the reactant complex of the gas-phase reaction Hf(CH3O)3Cp + HOSiH2OSiH2OH → Hf(OSiH2OSiH2OH)(CH3O)3 + CpH, singlet; path: direct proton transfer from the second OH; second reactant: a molecular model of a pair of neighbouring silanols; surface modeled: silica
functional: ωB97X-D3(BJ)
r(Hf–O) for the bond made in the reaction: 2.36 angstrom
Mayer bond order of the Hf–O bond formed in the reaction: 0.35
r(H–C) for the bond made in the reaction: 3.37 angstrom
Mayer bond order of the H–C bond formed in the reaction: 0.00
r(H–O) for the bond made in the reaction: 3.08 angstrom
Mayer bond order of the H–O bond formed in the reaction: 0.00

first saddle point on the reaction path for Hf–O bond rupture by HCl in water-solvated Hf(OH)<sub>2</sub>F-OHf(OH)<sub>3</sub> (cluster model for HfO<sub>2</sub>), 3 further explicit waters, etchant at 1 mol/L, its parts already together, a path on which the metal first binds the new group; at this point: Hf-Cl forms
functional: B3LYP-D4/C-PCM
r(Hf–O_leaving): 2.123 angstrom
imaginary frequency magnitude: 45 cm⁻¹
Hf-Cl distance (forming bond): 3.410 angstrom
angle of the bond being formed to the leaving-group bond: 75 °

second transition state in the aqueous cleavage of the Hf-O bond of Hf(OH)3-OAl(OH)2(H2O) (a cluster model of doped or mixed HfO2) by H2O2 (keeping its O-O bond), 3 further explicit waters, etchant at 1 mol/L, a path on which the metal first binds the new group; at this point: H transfer
functional: B3LYP-D4/C-PCM
r(Hf–O_leaving): 2.223 angstrom
imaginary frequency magnitude: 401 cm⁻¹

gaseous Hf(OiPr)2⁺, doublet, cation of: diisopropoxohafnium
functional: ωB97X-D3(BJ)
Hf(center)–O(ligand) distance: 1.842 angstrom
angle subtended at Hf by two O atoms: 113 °

gas-phase reaction HfCpCl3 + HOSiH2OSiH2OH → Hf(OSiH2OSiH2OH)CpCl2 + HCl, second reactant: a molecular model of a pair of neighbouring silanols; surface modeled: silica
functional: ωB97X-D3(BJ)
length of the newly formed Hf–O bond in the first product: 1.93 angstrom
Mayer bond order (MBO) of the newly formed Hf–O bond in the first product: 1.03
q<sub>Hirshfeld</sub>(Hf) in product 1: 0.64 e
length of the newly formed H–Cl bond in the second product: 1.28 angstrom
second-product Mayer bond order for the newly created H–Cl bond: 0.99

second transition state in the aqueous cleavage of the Hf-O bond of Hf(OH)3-OZr(OH)3 (a cluster model of doped or mixed HfO2) by H3PO4, 3 further explicit waters, etchant at 1 mol/L, a path on which the metal first binds the new group; at this point: H transfer
functional: B3LYP-D4/C-PCM
r(Hf–O_leaving): 2.162 angstrom
imaginary frequency magnitude: 933 cm⁻¹

transition state in the aqueous cleavage of the Hf-O bond of Hf(OH)3-OSi(OH)3 (a cluster model of a silicate of Hf) by acid hydrolysis with H3O⁺, 3 further explicit waters, etchant at 1 mol/L, hydrolysis; at this point: Hf-O breaks
functional: B3LYP-D4/C-PCM
r(Hf–O_leaving): 3.239 angstrom
imaginary frequency magnitude: 85 cm⁻¹

second transition state in the aqueous cleavage of the Hf-O bond of Hf(OH)3-OHf(OH)3 (a cluster model of HfO2) by NH2OH (by its O), 3 further explicit waters, etchant at 1 mol/L, a path on which the metal first binds the new group; at this point: H transfer
functional: B3LYP-D4/C-PCM
r(Hf–O_leaving): 2.188 angstrom
imaginary frequency magnitude: 824 cm⁻¹

gas-phase reaction Hf(CH3)2Cp2 + Si(OH)2(OSiH3)2 → Hf(OSi(OH)(OSiH3)2)(CH3)Cp2 + CH4, second reactant: a molecular model of a geminal silanol; surface modeled: silica
functional: ωB97X-D3(BJ)
length of the newly formed Hf–O bond in the first product: 1.99 angstrom
Mayer bond order (MBO) of the newly formed Hf–O bond in the first product: 0.86
q<sub>Hirshfeld</sub>(Hf) in product 1: 0.59 e
length of the newly formed H–C bond in the second product: 1.10 angstrom
second-product Mayer bond order for the newly created H–C bond: 1.00

third transition state in the aqueous cleavage of the Hf-O bond of Hf(OH)3-OHf(OH)3 (a cluster model of HfO2) by NH2OH (by its O), 3 further explicit waters, etchant at 1 mol/L, a path on which the metal first binds the new group; at this point: Hf-O breaks
functional: B3LYP-D4/C-PCM
r(Hf–O_leaving): 3.275 angstrom
imaginary frequency magnitude: 77 cm⁻¹

the transition state in the aqueous cleavage of the Hf-O bond of Hf(OH)2F-OHf(OH)3 (a cluster model of HfO2) by acid hydrolysis with H3O⁺, 3 further explicit waters, etchant at 1 mol/L, hydrolysis; at this point: Hf-O breaks
functional: B3LYP-D4/C-PCM
r(Hf–O_leaving): 3.105 angstrom
imaginary frequency magnitude: 67 cm⁻¹

gas-phase reaction Hf(CH3O)(MeCp)2(CH3) + C6H5OH → Hf(OC6H5)(CH3O)(MeCp)2 + CH4, second reactant: a molecular model of a phenolic hydroxyl; surface modeled: an oxidised carbon mask, or a resist
functional: ωB97X-D3(BJ)
length of the newly formed Hf–O bond in the first product: 2.01 angstrom
Mayer bond order (MBO) of the newly formed Hf–O bond in the first product: 0.87
q<sub>Hirshfeld</sub>(Hf) in product 1: 0.61 e
length of the newly formed H–C bond in the second product: 1.10 angstrom
second-product Mayer bond order for the newly created H–C bond: 1.00

first transition state in the aqueous cleavage of the Hf-O bond of Hf(OH)3-OHf(OH)3 (a cluster model of HfO2) by acetic acid, 3 further explicit waters, etchant at 1 mol/L, a path on which the metal first binds the new group; at this point: Hf-O forms
functional: B3LYP-D4/C-PCM
r(Hf–O_leaving): 2.180 angstrom
imaginary frequency magnitude: 63 cm⁻¹
Hf-O distance (forming bond): 3.327 angstrom
angle of the bond being formed to the leaving-group bond: 73 °

first transition state in the aqueous cleavage of the Hf-O bond of Hf(OH)3-OTi(OH)3 (a cluster model of doped or mixed HfO2) by F⁻, 3 further explicit waters, etchant at 1 mol/L, a path on which the metal first binds the new group; at this point: Hf-F forms
functional: B3LYP-D4/C-PCM
r(Hf–O_leaving): 2.066 angstrom
imaginary frequency magnitude: 59 cm⁻¹
Hf-F distance (forming bond): 3.219 angstrom
angle of the bond being formed to the leaving-group bond: 74 °

transition state in the aqueous cleavage of the Hf-O bond of Hf(OH)3-OHf(OH)3 (a cluster model of HfO2) by OH⁻, no further explicit waters, etchant at 1 mol/L, hydrolysis; at this point: Hf-O breaks
functional: B3LYP-D4/C-PCM
r(Hf–O_leaving): 3.129 angstrom
imaginary frequency magnitude: 101 cm⁻¹

intermediate of the gas-phase reaction Hf(CH3O)3Cp + HOSiH2OSiH2OH → Hf(OSiH2OSiH2OH)(CH3O)3 + CpH, singlet, whose only reacting bonds are the old H-O and the new Hf-O and the new H-C; path: direct proton transfer from the second OH; second reactant: a molecular model of a pair of neighbouring silanols; surface modeled: silica
functional: ωB97X-D3(BJ)
r(Hf–O) for the bond made in the reaction: 2.37 angstrom
Mayer bond order of the Hf–O bond formed in the reaction: 0.32
r(H–C) for the bond made in the reaction: 1.10 angstrom
Mayer bond order of the H–C bond formed in the reaction: 0.91
r(H–O) for the bond made in the reaction: 3.62 angstrom
Mayer bond order of the H–O bond formed in the reaction: 0.00